Relaxed structures from a DFT study of interstitial O near the interface of orthorhombic Hf0.5Zr0.5O2(100) on amorphous SiO2

They can include metastable forms and reference structures, such as a clean host or a free molecule. Learned potentials proposed many of the starting structures, and made any amorphous part.

A periodic cell (Hf25O175Si37Zr25, charge -2), relaxed in r2SCAN:
262
Lattice="11.3069 0 0 0.0483 11.343 0 0 0 25.8547" pbc="T T T"
O 6.445 1.145 0.082
O 2.857 6.005 0.115
O 4.913 7.566 0.18
O 4.918 4.176 0.337
O 0.04 6.388 0.269
O 7.177 8.718 0.336
O 2.641 10.884 0.395
O 9.344 1.792 0.483
O 9.582 8.862 0.643
Hf 10.086 11.007 0.669
Zr 9.137 3.9 0.92
Zr 2.281 1.712 0.959
Hf 3.674 9.283 1.132
Zr 6.843 10.764 1.081
Hf 5.898 2.768 1.284
Hf 1.402 4.975 1.271
Zr 4.677 5.831 1.317
Zr 0.083 8.196 1.318
Hf 8.282 7.425 1.486
O 4.141 1.614 1.769
O 11.003 3.87 1.796
O 6.589 6.222 1.883
O 1.996 8.392 1.872
O 8.599 10.839 2.108
O 5.383 10.013 2.347
O 1.053 1.054 2.549
O 2.046 3.348 2.464
O 7.583 3.311 2.454
O 11.037 10.133 2.535
O 3.043 5.537 2.552
O 8.875 5.537 2.621
O 6.41 1.024 2.708
O 4.247 7.797 2.693
O 9.946 7.779 2.735
O 0.694 6.294 2.88
O 5.206 4.133 2.963
O 3.045 10.583 3.035
O 7.548 8.536 3.13
O 9.734 1.786 3.239
Zr 0.135 2.711 3.528
Zr 4.575 0.467 3.558
Zr 7.069 5.086 3.624
Zr 2.475 7.358 3.673
Zr 9.294 9.686 3.701
Hf 1.204 10.875 3.888
Hf 7.916 1.757 3.994
Hf 3.418 4.014 4.009
Hf 5.702 8.565 3.972
Hf 10.266 6.244 4.084
O 3.535 1.959 4.476
O 5.822 6.502 4.52
O 1.221 8.759 4.47
O 10.393 4.226 4.592
O 8.1 11.063 4.625
O 5.076 10.316 5.023
O 0.479 1.246 5.075
O 7.287 3.526 5.069
O 2.779 5.771 5.075
O 9.56 8.065 5.155
O 10.72 10.365 5.223
O 1.706 3.507 5.276
O 8.465 5.796 5.253
O 3.922 8.067 5.268
O 6.159 1.268 5.362
O 4.682 4.216 5.726
O 0.23 6.51 5.73
O 2.467 11.051 5.681
O 9.113 1.985 5.84
O 6.911 8.77 5.761
Zr 2.299 1.754 6.268
Zr 9.108 4.031 6.297
Zr 4.595 6.314 6.264
Zr 0.07 8.617 6.253
Zr 6.853 10.873 6.295
Hf 10.363 0.613 6.597
Hf 1.365 5.079 6.644
Hf 8.129 7.405 6.614
Hf 3.65 9.673 6.593
Hf 5.862 2.852 6.657
O 6.427 6.195 7.139
O 1.93 8.538 7.123
O 4.13 1.719 7.212
O 10.948 3.953 7.206
O 8.683 10.803 7.212
O 0.814 1.112 7.626
O 3.134 5.631 7.683
O 9.906 7.939 7.69
O 5.386 10.22 7.687
O 7.612 3.418 7.76
O 11.047 10.196 7.809
O 8.784 5.669 7.869
O 4.28 7.96 7.869
O 6.53 1.135 8.009
O 1.989 3.367 7.978
O 5.23 3.937 8.445
O 0.752 6.233 8.361
O 7.517 8.537 8.376
O 3.05 10.808 8.373
O 9.763 1.731 8.467
Zr 6.938 5.209 8.921
Zr 2.494 7.412 8.857
Zr 9.224 9.724 8.888
Zr 4.734 0.629 8.967
Zr 0.169 2.874 8.967
Hf 1.207 10.826 9.136
Hf 10.211 6.417 9.189
Hf 3.418 4.03 9.346
Hf 5.686 8.701 9.29
Hf 7.925 1.925 9.361
O 5.682 6.602 9.703
O 1.207 8.758 9.651
O 10.301 4.351 9.851
O 3.522 1.96 10.016
O 8.287 11.271 10.009
O 0.621 1.199 10.141
O 2.724 5.815 10.268
O 9.603 8.149 10.269
O 5.137 10.454 10.287
O 7.286 3.7 10.449
O 8.401 5.981 10.421
O 10.711 10.376 10.358
O 3.88 8.201 10.558
O 6.181 1.452 10.66
O 1.589 3.537 10.665
O 11.315 6.55 11.036
O 7.004 8.949 10.975
O 4.651 4.292 11.078
O 2.258 10.83 11.13
O 9.151 2.211 11.177
Zr 0.144 8.67 11.446
Zr 2.167 1.55 11.529
Zr 9.035 4.286 11.508
Zr 4.452 6.401 11.454
Hf 9.983 0.415 11.659
Zr 6.748 10.961 11.696
Hf 8.237 7.568 11.843
Hf 1.231 5.264 11.861
Hf 5.899 3.045 12.121
O 6.387 6.386 12.174
O 1.835 8.235 12.311
Hf 3.366 9.51 12.289
O 10.855 4.007 12.537
O 0.247 1.486 12.639
O 8.475 11.11 12.623
O 2.999 5.811 12.857
O 9.888 8.202 12.902
O 10.997 10.345 12.936
O 3.463 0.987 12.988
O 8.775 5.823 13.012
O 5.168 10.384 13.113
O 6.082 1.271 13.173
O 4.612 7.752 13.199
O 1.873 3.278 13.303
O 7.436 3.819 13.267
Si 0.258 2.879 13.43
O 4.515 3.418 13.598
Si 6.104 7.256 13.581
O 7.294 8.298 13.562
Si 4.786 0.499 13.797
O 0.784 5.864 13.795
Si 10.338 9.315 14.011
Si 7.799 5.174 14.155
O 2.71 9.874 14.171
Si 2.263 6.132 14.338
Si 3.146 3.512 14.404
O 6.473 6.038 14.636
O 0.295 8.749 14.835
O 10.99 2.713 14.886
O 9.211 9.68 15.117
O 2.872 4.892 15.2
O 2.519 7.453 15.213
Si 1.873 8.947 15.171
O 4.739 0.653 15.43
O 2.834 2.347 15.499
O 8.689 5.019 15.497
O 0.349 0.335 15.979
Si 11.033 1.8 16.215
Si 4.091 1.828 16.369
O 9.48 7.424 16.437
O 5.05 3.153 16.469
O 9.488 1.591 16.65
Si 9.2 9.022 16.61
Si 9.393 5.834 16.714
O 1.789 9.581 16.688
O 10.794 5.086 17.052
Si 0.559 10.53 17.14
O 0.513 2.683 17.321
O 7.47 3.131 17.309
O 7.767 9.262 17.389
O 10.45 9.735 17.386
Si 5.999 3.667 17.67
O 3.702 1.424 17.896
Si 8.661 2.23 17.882
O 6.057 5.269 17.952
Si 11.059 3.875 18.114
O 8.61 5.643 18.1
O 0.856 0.023 18.488
O 8.01 1.035 18.738
O 9.702 3.175 18.701
Si 7.249 5.896 18.892
Si 7.047 9.019 18.858
O 5.477 2.953 19.015
O 7.223 7.463 19.189
O 5.443 9.208 19.191
O 0.645 4.395 19.325
Si 4.254 1.953 19.352
O 1.296 6.964 19.667
O 7.832 9.992 19.879
O 10.035 0.011 20.011
Si 8.448 0.117 19.996
O 0.498 9.396 20.001
Si 0.321 10.988 19.952
O 4.859 0.708 20.163
O 7.284 5.128 20.29
O 3.215 2.71 20.357
Si 1.155 5.502 20.354
O 3.055 8.831 20.416
Si 1.524 8.307 20.551
Si 4.668 8.911 20.618
O 2.618 5.152 20.898
O 1.013 0.385 21.154
O 8.005 0.841 21.329
O 4.991 4.312 21.33
O 5.181 7.543 21.322
Si 3.458 3.911 21.469
Si 6.528 4.63 21.622
O 0.169 5.606 21.636
Si 4.751 0.306 21.741
O 5.028 10.056 21.708
O 7.277 3.294 22.047
O 1.005 8.034 22.067
O 3.306 0.671 22.284
Si 7.309 1.742 22.455
Si 1.729 0.647 22.576
O 5.813 1.134 22.622
O 6.516 5.803 22.738
Si 0.441 6.702 22.812
Si 5.465 7.035 22.848
O 3.122 3.693 23.037
O 1.231 2.059 23.193
O 4.087 6.645 23.58
O 1.516 10.78 23.612
O 10.371 6.765 23.676
O 6.189 8.187 23.731
O 8.196 1.659 23.758
O 1.601 6.299 23.828
Si 2.309 2.841 24.176
Si 2.861 6.965 24.636
O 3.157 1.714 24.934
O 10.199 4.308 25.028
Si 10.163 5.9 25.041
O 2.735 8.489 25.116
Si 5.878 8.599 25.249
Si 1.381 10.769 25.221
Si 8.006 1.562 25.358
O 8.404 11.154 25.422
O 1.699 3.55 25.555
O 5.203 10.033 25.56
O 7.495 3.211 25.728
O 0.307 9.653 25.67
O 0.492 0.737 25.766
O 8.76 6.12 25.838

A periodic cell (Hf25O175Si37Zr25, charge +1, net moment 1 μB), relaxed in r2SCAN:
262
Lattice="11.3069 0 0 0.0483 11.343 0 0 0 25.8547" pbc="T T T"
O 11.103 10.353 0.017
O 2.835 6.047 0.091
O 6.773 1.222 0.252
O 9.317 1.972 0.293
O 0.318 6.822 0.308
O 4.811 7.829 0.262
O 7.109 8.831 0.343
O 4.896 4.251 0.415
O 2.341 10.898 0.389
Zr 2.411 1.889 0.979
Zr 9.103 4.178 0.968
Hf 1.054 4.997 0.972
Zr 11.267 8.672 1.159
Zr 4.634 5.992 1.28
Hf 3.532 9.457 1.274
Zr 6.933 10.787 1.254
Hf 10.477 0.691 1.446
Hf 5.896 2.879 1.368
Hf 8.207 7.458 1.402
O 8.846 10.781 1.735
O 4.259 1.659 1.779
O 10.917 3.716 1.839
O 1.88 8.431 1.791
O 6.566 6.283 1.881
O 5.305 10.149 2.232
O 7.685 3.366 2.437
O 0.957 1.134 2.475
O 2.023 3.461 2.451
O 9.918 7.976 2.546
O 3.211 5.633 2.626
O 8.875 5.664 2.596
O 4.144 7.976 2.733
O 11.067 10.28 2.675
O 6.502 1.039 2.766
O 0.697 6.146 2.924
O 5.301 4.054 3.042
O 7.5 8.764 2.984
O 3.025 10.729 2.99
O 9.793 1.665 3.122
Zr 4.638 0.574 3.628
Zr 0.268 2.903 3.651
Zr 7.064 5.152 3.677
Zr 2.401 7.336 3.66
Zr 9.305 9.739 3.743
Hf 7.959 1.859 4.04
Hf 3.443 4.12 4.013
Hf 10.301 6.343 4.023
Hf 5.687 8.606 3.973
Hf 1.257 10.933 4
O 3.504 2.022 4.438
O 10.336 4.286 4.519
O 5.841 6.577 4.483
O 1.258 8.837 4.468
O 8.127 11.146 4.533
O 0.515 1.322 5.041
O 5.095 10.363 4.968
O 7.305 3.599 5.077
O 2.769 5.844 5.112
O 9.585 8.132 5.058
O 1.694 3.59 5.24
O 8.484 5.869 5.232
O 6.178 1.331 5.33
O 3.962 8.111 5.295
O 10.753 10.421 5.274
O 4.689 4.285 5.721
O 0.221 6.566 5.696
O 6.973 8.843 5.684
O 2.512 11.12 5.69
O 9.177 2.055 5.768
Zr 2.32 1.84 6.305
Zr 9.113 4.122 6.329
Zr 4.587 6.379 6.316
Zr 0.088 8.663 6.293
Zr 6.87 10.925 6.297
Hf 10.371 0.671 6.634
Hf 8.131 7.46 6.614
Hf 3.663 9.707 6.617
Hf 5.864 2.917 6.681
Hf 1.372 5.166 6.676
O 6.445 6.261 7.116
O 1.939 8.597 7.125
O 4.149 1.769 7.184
O 10.963 4.009 7.169
O 8.694 10.859 7.171
O 0.843 1.156 7.601
O 9.909 7.982 7.645
O 5.414 10.266 7.642
O 7.634 3.464 7.736
O 3.15 5.692 7.699
O 11.045 10.25 7.836
O 8.79 5.722 7.858
O 4.286 8.014 7.882
O 6.543 1.188 7.98
O 2.004 3.424 7.95
O 0.758 6.299 8.343
O 7.524 8.593 8.334
O 9.778 1.781 8.428
O 5.242 3.984 8.429
O 3.074 10.847 8.373
Zr 6.952 5.251 8.943
Zr 2.518 7.463 8.907
Zr 9.23 9.769 8.908
Zr 4.76 0.671 8.976
Zr 0.191 2.916 8.976
Hf 10.221 6.453 9.204
Hf 1.233 10.852 9.159
Hf 5.712 8.731 9.306
Hf 7.942 1.958 9.371
Hf 3.432 4.066 9.378
O 1.208 8.793 9.649
O 5.699 6.638 9.691
O 10.318 4.386 9.833
O 3.539 1.996 10.001
O 8.291 11.304 9.974
O 0.646 1.242 10.115
O 9.614 8.187 10.245
O 2.73 5.855 10.272
O 5.168 10.492 10.255
O 7.308 3.731 10.426
O 8.419 6.009 10.419
O 10.723 10.413 10.377
O 6.196 1.484 10.641
O 3.901 8.238 10.556
O 1.61 3.572 10.651
O 11.319 6.574 11.034
O 7.031 8.976 10.951
O 4.67 4.329 11.064
O 2.259 10.855 11.129
O 9.174 2.232 11.155
Zr 2.186 1.572 11.54
Zr 9.047 4.309 11.52
Zr 4.456 6.438 11.475
Zr 0.152 8.699 11.468
Hf 10.005 0.436 11.69
Zr 6.753 10.986 11.7
Hf 1.232 5.29 11.885
Hf 8.249 7.593 11.861
Hf 5.905 3.066 12.133
O 6.393 6.42 12.167
O 1.851 8.245 12.293
Hf 3.365 9.541 12.335
O 10.867 4.01 12.544
O 0.279 1.5 12.616
O 8.479 11.131 12.61
O 3.016 5.819 12.86
O 9.907 8.214 12.899
O 3.48 0.972 12.977
O 8.783 5.839 13.015
O 10.998 10.357 12.965
O 5.194 10.396 13.106
O 6.092 1.286 13.156
O 7.449 3.839 13.238
O 4.621 7.779 13.201
O 1.888 3.282 13.302
Si 0.273 2.879 13.44
O 7.303 8.327 13.548
O 4.523 3.42 13.586
Si 6.115 7.28 13.588
Si 4.808 0.508 13.805
O 0.806 5.869 13.805
Si 10.361 9.304 14.042
Si 7.809 5.18 14.162
O 2.717 9.876 14.193
Si 3.161 3.506 14.414
Si 2.289 6.126 14.354
O 6.489 6.057 14.63
O 0.33 8.722 14.828
O 10.998 2.64 14.879
O 2.893 4.883 15.205
O 2.565 7.447 15.211
Si 1.898 8.928 15.199
O 9.233 9.627 15.152
O 4.763 0.656 15.429
O 2.857 2.334 15.492
O 8.686 4.971 15.494
O 0.364 0.25 15.999
Si 11.05 1.719 16.21
Si 4.097 1.811 16.388
O 9.521 7.346 16.428
O 5.058 3.128 16.544
O 9.507 1.515 16.647
Si 9.232 8.936 16.635
Si 9.418 5.76 16.717
O 1.816 9.527 16.72
O 10.815 4.992 17.021
Si 0.572 10.457 17.172
O 0.549 2.597 17.301
O 7.502 3.049 17.337
O 7.804 9.147 17.421
O 10.479 9.64 17.423
Si 6.039 3.557 17.757
O 3.664 1.379 17.895
Si 8.702 2.15 17.895
Si 11.099 3.793 18.089
O 6.098 5.139 18.131
O 8.65 5.563 18.109
O 0.905 11.266 18.536
O 9.754 3.094 18.704
O 8.064 0.955 18.762
Si 7.095 8.904 18.887
Si 7.338 5.795 18.984
O 5.552 2.732 19.062
O 5.483 9.073 19.186
O 0.718 4.325 19.273
O 7.305 7.364 19.276
Si 4.247 1.828 19.36
O 1.322 6.905 19.692
O 7.827 9.917 19.911
Si 8.462 0.028 20.018
Si 0.337 10.934 20.011
O 10.089 11.233 20.089
O 4.698 0.51 20.156
O 0.578 9.366 20.219
Si 1.145 5.426 20.335
O 3.286 2.639 20.41
O 7.468 5.042 20.401
O 3.122 8.721 20.449
Si 1.597 8.21 20.62
Si 4.732 8.792 20.615
O 2.561 5.059 20.999
O 0.991 0.487 21.142
O 5.054 4.379 21.171
O 5.247 7.428 21.333
O 8 0.772 21.353
Si 3.559 3.888 21.44
O 0.062 5.528 21.55
Si 4.69 0.142 21.738
Si 6.572 4.572 21.652
O 5.103 9.92 21.726
O 7.214 3.208 22.195
O 1.175 7.827 22.154
O 3.258 0.377 22.396
Si 7.231 1.625 22.446
Si 1.696 0.673 22.563
O 5.726 1.06 22.566
O 6.497 5.694 22.827
Si 0.406 6.523 22.779
Si 5.496 6.961 22.861
O 3.437 3.651 23.054
O 1.423 2.155 23.166
O 4.059 6.64 23.562
O 10.402 6.775 23.677
O 1.195 10.953 23.678
O 8.069 1.436 23.825
O 1.553 5.909 23.753
O 6.188 8.095 23.783
Si 2.535 2.859 24.151
Si 2.745 6.72 24.479
O 3.31 1.733 25.001
O 2.351 8.274 24.964
O 4.5 9.969 25.101
O 5.907 10.52 25.05
Si 5.793 8.777 25.174
Si 7.939 2.015 25.295
Si 10.174 6.49 25.273
Si 1.071 11.165 25.256
O 1.905 3.615 25.513
O 10.671 4.833 25.54
O 7.453 3.522 25.628
O 0.58 1.3 25.79
O 8.636 5.96 25.836
O 9.659 8.056 25.838

A periodic cell (Hf25O175Si37Zr25, charge -1, net moment 1 μB), relaxed in r2SCAN:
262
Lattice="11.3069 0 0 0.0483 11.343 0 0 0 25.8547" pbc="T T T"
O 8.632 5.905 0.002
O 9.628 8.019 0.029
O 11.107 10.325 -0.001
O 6.617 1.223 0.116
O 4.854 7.763 0.071
O 2.815 6.049 0.155
O 9.234 1.872 0.301
O 0.28 6.786 0.351
O 2.36 10.927 0.373
O 4.863 4.208 0.452
O 7.04 8.676 0.576
Hf 1.07 4.978 0.933
Zr 2.418 1.843 0.953
Zr 9.111 4.124 0.964
Hf 3.521 9.278 0.974
Zr 6.856 10.786 1.142
Zr 4.653 6.014 1.204
Zr 11.289 8.656 1.151
Hf 10.44 0.632 1.442
Hf 5.899 2.855 1.381
Hf 8.254 7.369 1.482
O 4.249 1.626 1.766
O 10.929 3.66 1.81
O 8.78 10.72 1.769
O 6.586 6.156 1.878
O 1.826 8.421 1.9
O 2.049 3.441 2.436
O 7.715 3.352 2.439
O 0.946 1.107 2.45
O 5.478 10.121 2.467
O 8.922 5.606 2.615
O 9.998 7.926 2.58
O 4.194 7.965 2.6
O 6.513 1.09 2.71
O 3.333 5.618 2.673
O 11.052 10.259 2.671
O 0.751 6.058 2.954
O 3.053 10.731 3.01
O 9.791 1.628 3.121
O 5.336 3.922 3.124
O 7.587 8.505 3.154
Zr 4.659 0.517 3.586
Zr 0.289 2.867 3.617
Zr 2.461 7.335 3.594
Zr 7.056 5.122 3.675
Zr 9.281 9.692 3.73
Hf 7.952 1.829 4.016
Hf 3.461 4.082 4.006
Hf 10.346 6.306 4.02
Hf 5.685 8.623 3.953
Hf 1.295 10.884 3.958
O 3.497 1.971 4.456
O 10.35 4.238 4.523
O 5.811 6.53 4.482
O 1.264 8.796 4.499
O 8.092 11.103 4.527
O 0.529 1.287 5.02
O 7.323 3.568 5.092
O 2.771 5.823 5.128
O 9.605 8.098 5.088
O 5.072 10.364 5.055
O 1.698 3.562 5.239
O 8.493 5.84 5.234
O 3.954 8.103 5.237
O 6.197 1.313 5.331
O 10.731 10.393 5.268
O 0.207 6.523 5.733
O 6.949 8.825 5.729
O 2.468 11.071 5.726
O 9.183 2.021 5.771
O 4.685 4.257 5.751
Zr 2.335 1.802 6.271
Zr 9.128 4.092 6.304
Zr 4.591 6.364 6.271
Zr 0.1 8.643 6.265
Zr 6.868 10.905 6.294
Hf 10.39 0.64 6.6
Hf 8.145 7.439 6.593
Hf 3.676 9.69 6.606
Hf 5.877 2.893 6.667
Hf 1.396 5.139 6.658
O 6.449 6.232 7.115
O 1.954 8.556 7.133
O 4.161 1.736 7.191
O 10.974 3.982 7.173
O 8.701 10.841 7.179
O 0.84 1.144 7.6
O 7.644 3.447 7.743
O 3.168 5.668 7.713
O 9.914 7.97 7.661
O 5.423 10.251 7.684
O 11.062 10.227 7.828
O 2.019 3.4 7.949
O 8.803 5.704 7.856
O 4.305 7.994 7.861
O 6.553 1.17 7.991
O 9.783 1.762 8.44
O 5.258 3.956 8.445
O 0.772 6.271 8.357
O 7.536 8.569 8.356
O 3.081 10.828 8.383
Zr 6.957 5.242 8.917
Zr 2.523 7.45 8.879
Zr 9.24 9.755 8.888
Zr 4.763 0.657 8.971
Zr 0.194 2.902 8.952
Hf 1.234 10.846 9.143
Hf 10.229 6.447 9.186
Hf 5.717 8.728 9.294
Hf 7.95 1.952 9.359
Hf 3.438 4.065 9.351
O 5.702 6.628 9.693
O 1.221 8.785 9.656
O 10.319 4.376 9.832
O 3.544 1.988 10.002
O 8.303 11.297 9.991
O 0.651 1.231 10.117
O 2.738 5.847 10.275
O 9.622 8.181 10.253
O 5.164 10.483 10.28
O 7.31 3.728 10.435
O 8.423 6.006 10.414
O 10.731 10.406 10.37
O 6.202 1.479 10.648
O 1.611 3.567 10.642
O 3.902 8.23 10.554
O 11.325 6.573 11.033
O 7.03 8.973 10.964
O 4.668 4.321 11.071
O 2.272 10.854 11.133
O 9.175 2.232 11.164
Zr 2.192 1.576 11.521
Zr 9.056 4.309 11.505
Zr 4.467 6.43 11.46
Zr 0.157 8.695 11.456
Hf 10.002 0.435 11.673
Zr 6.759 10.986 11.697
Hf 8.255 7.588 11.844
Hf 1.247 5.29 11.862
Hf 5.917 3.07 12.118
O 6.403 6.41 12.168
O 1.851 8.256 12.308
Hf 3.376 9.538 12.312
O 10.876 4.02 12.532
O 0.277 1.504 12.623
O 8.485 11.135 12.618
O 3.019 5.834 12.856
O 9.906 8.215 12.899
O 3.483 1.006 12.98
O 8.792 5.839 13.015
O 10.994 10.363 12.96
O 5.187 10.41 13.117
O 6.1 1.295 13.161
O 4.631 7.779 13.197
O 1.901 3.3 13.281
O 7.454 3.838 13.252
Si 0.287 2.894 13.422
O 7.31 8.323 13.55
O 4.541 3.438 13.598
Si 6.123 7.278 13.58
Si 4.806 0.529 13.8
O 0.804 5.882 13.79
Si 10.347 9.314 14.03
Si 7.815 5.185 14.159
O 2.718 9.891 14.185
Si 2.282 6.147 14.339
Si 3.166 3.53 14.397
O 6.493 6.06 14.631
O 0.313 8.746 14.836
O 11.046 2.705 14.883
O 9.214 9.634 15.142
O 2.889 4.906 15.195
O 2.545 7.467 15.211
Si 1.887 8.954 15.186
O 4.762 0.693 15.428
O 2.845 2.364 15.484
O 8.687 5 15.506
O 0.352 0.3 15.986
Si 11.053 1.775 16.203
Si 4.086 1.847 16.378
O 5.027 3.179 16.545
O 9.499 7.373 16.465
O 9.494 1.584 16.59
Si 9.208 8.968 16.635
Si 9.395 5.785 16.744
O 1.798 9.569 16.707
O 10.79 5.021 17.066
Si 0.552 10.501 17.155
O 0.523 2.634 17.332
O 7.473 3.09 17.3
O 7.78 9.185 17.428
O 10.456 9.689 17.404
Si 8.666 2.173 17.843
Si 6.019 3.603 17.75
O 3.661 1.41 17.885
Si 11.052 3.812 18.129
O 6.081 5.179 18.147
O 8.62 5.581 18.134
O 0.864 11.329 18.513
O 8.031 0.945 18.663
O 9.697 3.094 18.7
Si 7.049 8.942 18.89
O 5.551 2.765 19.049
Si 7.314 5.834 19.016
O 5.431 9.07 19.171
O 7.297 7.409 19.283
Si 4.241 1.867 19.351
O 0.613 4.328 19.36
O 1.219 6.906 19.702
O 7.75 9.982 19.911
Si 8.408 0.085 19.977
Si 0.285 10.967 19.98
O 4.71 0.557 20.145
O 0.517 9.391 20.112
O 10.034 11.267 20.058
O 3.268 2.68 20.378
O 7.431 5.107 20.445
Si 1.085 5.445 20.395
O 3.045 8.72 20.395
Si 1.51 8.238 20.589
Si 4.654 8.788 20.597
O 2.536 5.093 20.972
O 0.941 0.485 21.131
O 5.011 4.436 21.131
O 7.951 0.919 21.255
O 5.162 7.439 21.333
Si 3.529 3.926 21.424
Si 4.66 0.162 21.722
Si 6.501 4.648 21.686
O 0.081 5.548 21.665
O 5.015 9.933 21.687
O 1.044 7.934 22.115
O 7.101 3.263 22.221
O 3.222 0.431 22.343
Si 7.194 1.677 22.43
Si 1.657 0.693 22.552
O 5.725 1.022 22.576
Si 0.386 6.627 22.847
O 6.396 5.759 22.858
Si 5.391 7.04 22.902
O 3.407 3.665 23.025
O 1.388 2.184 23.126
O 3.969 6.726 23.592
O 10.342 6.809 23.704
O 6.12 8.221 23.72
O 1.176 10.973 23.659
O 8.082 1.499 23.767
O 1.536 6.176 23.87
Si 2.51 2.864 24.128
Si 2.74 6.97 24.649
O 3.282 1.717 24.944
O 7.276 10.168 24.919
O 2.468 8.489 25.142
Si 5.962 8.912 25.175
Si 1.073 11.147 25.25
Si 7.877 1.977 25.27
Si 10.149 6.465 25.297
O 1.886 3.602 25.478
O 10.671 4.805 25.511
O 7.452 3.498 25.635
O 5.013 10.171 25.691
O 0.549 1.276 25.781
